Calculated properties

- TiZrSi2 (Pmc21): MACE-MPA-0 (machine-learned potential) (remark: without LO-TO splitting) highest-frequency Γ mode without LO–TO splitting 388 cm⁻¹